Calculated properties

- U3Si (I4/mcm), (101) surface, 4.8 Å film: HSE06 density of states within about 0.2 eV of the Fermi energy 1.085 states/eV per atom
- TiMoSi (P-62m, no. 189): r2SCAN density of states within about 0.2 eV of the Fermi energy 0.857 states/eV per atom
- WCoPt (Imm2, no. 44): mBEEF density of states within about 0.2 eV of the Fermi energy 0.704 states/eV per atom, Fermi velocity averaged over the Fermi surface 4.338 10⁵ m/s
- Sc2Al3Ge2(100) slab (C2/m, no. 12), 4.8 Å film: HSE06 density of states within about 0.2 eV of the Fermi energy 0.305 states/eV per atom
- CaMgIn(001) slab (P4/nmm, no. 129), 16.4 Å film: WC (remark: doubtful) density of states within about 0.2 eV of the Fermi energy 0.605 states/eV per atom
- TiPt2Zn2(110) slab (C2/m, no. 12), 9.8 Å film: mBEEF density of states within about 0.2 eV of the Fermi energy 0.642 states/eV per atom
- La2Cu2Ga (P4/mbm): WC density of states within about 0.2 eV of the Fermi energy 0.736 states/eV per atom
- Ta5NbMo6(001) slab (Immm, no. 71), 20.3 Å film: r2SCAN+SOC density of states within about 0.2 eV of the Fermi energy 0.708 states/eV per atom
- TaPt2(001) slab (Pnma, no. 62), 17.0 Å film: HSE06 density of states within about 0.2 eV of the Fermi energy 0.353 states/eV per atom
- Sc2ZrN3 (Immm, no. 71): MS-B86bl density of states within about 0.2 eV of the Fermi energy 0.184 states/eV per atom
- Ba2CaBiO6(11-20) slab (R-3, no. 148), 9.2 Å film: r2SCAN+D3(BJ) density of states within about 0.2 eV of the Fermi energy 1.046 states/eV per atom
- Zr4CSb2As(11-20) slab (P-3m1, no. 164), 3.6 Å film: r2SCAN (remark: doubtful) density of states within about 0.2 eV of the Fermi energy 0.431 states/eV per atom
- Nb2W(001) slab (I4/mmm, no. 139), 19.4 Å film: SG4 density of states within about 0.2 eV of the Fermi energy 1.065 states/eV per atom
- TaNb3C2(100) slab (Pmn2_1, no. 31), 9.2 Å film: r2SCAN+SOC density of states within about 0.2 eV of the Fermi energy 0.520 states/eV per atom
- Ti8C2N3(110) slab (C2/m, no. 12), 5.1 Å film: r2SCAN density of states within about 0.2 eV of the Fermi energy 1.041 states/eV per atom
- MgLa2N2(110) slab (I4/mmm, no. 139), 10.6 Å film: MS0 density of states within about 0.2 eV of the Fermi energy 0.368 states/eV per atom
- CaMg2Cu4, film with its surfaces parallel to the (100) planes, about 13 Å thick (on the ordered crystal's own axes), with Ag for the outermost Cu: r2SCAN density of states within about 0.2 eV of the Fermi energy 0.404 states/eV per atom
- Nb4Au(001) slab (C2/m, no. 12), 5.4 Å film: r2SCAN+rVV10 density of states within about 0.2 eV of the Fermi energy 1.042 states/eV per atom
- BaAuZnIn(11-20) slab (R3m, no. 160), 9.1 Å film: LDA density of states within about 0.2 eV of the Fermi energy 0.535 states/eV per atom
- Ta2WMoC4(11-20) slab (P3m1, no. 156), 4.4 Å film: optB88-vdW density of states within about 0.2 eV of the Fermi energy 0.592 states/eV per atom
- Pt2AgZn2, film with its surfaces parallel to the (100) planes, about 7 Å thick (on the ordered crystal's own axes), with Pd for the outermost Pt: LDA density of states within about 0.2 eV of the Fermi energy 0.338 states/eV per atom
- Mg3YSc3 (P63/m), (0001) surface, 13.1 Å film: PBEsol density of states within about 0.2 eV of the Fermi energy 1.718 states/eV per atom
- Fe5Co4Pd(110) slab (P4/m, no. 83), 9.0 Å film: HSE06 density of states within about 0.2 eV of the Fermi energy 0.211 states/eV per atom, spin polarization P close to the Fermi level -5.56 %, largest local magnetic moment (spin contribution) 3.518 μB
- FeIr2(100) slab (C2/m, no. 12), 9.3 Å film: HSE06 (remark: not the ground state) density of states within about 0.2 eV of the Fermi energy 0.548 states/eV per atom, spin polarization P close to the Fermi level -18.81 %, largest local magnetic moment (spin contribution) 3.523 μB